Zr3O (P6322, No. 182), r2SCAN structure
functional: r²SCAN + spin-orbit coupling
Fermi velocity averaged over the Fermi surface: 2.55 ×10⁵ m/s

YB2C2 (P4/mbm, No. 127), r2SCAN structure
functional: HSE06
Fermi velocity averaged over the Fermi surface: 9.30 ×10⁵ m/s

AlPtY (Pnma, No. 62), r2SCAN structure, axes b < a < c
functional: LAK
Fermi velocity averaged over the Fermi surface: 5.03 ×10⁵ m/s

YB6 (Pm-3m, No. 221), r2SCAN structure
functional: HSE06
Fermi velocity averaged over the Fermi surface: 11.8 ×10⁵ m/s

Rh4LuB4 (P42/nmc, No. 137), r2SCAN structure
functional: r²SCAN + spin-orbit coupling
Fermi velocity averaged over the Fermi surface: 3.84 ×10⁵ m/s

Ir2Si (Pnma, No. 62), r2SCAN structure, axes b < a < c
functional: r²SCAN
Fermi velocity averaged over the Fermi surface: 3.73 ×10⁵ m/s

Rh2KAs2 (I4/mmm, No. 139), r2SCAN structure
functional: LAK
Fermi velocity averaged over the Fermi surface: 5.91 ×10⁵ m/s

Cu2SrAs2 (I4/mmm, No. 139), r2SCAN structure
functional: LAK
Fermi velocity averaged over the Fermi surface: 5.83 ×10⁵ m/s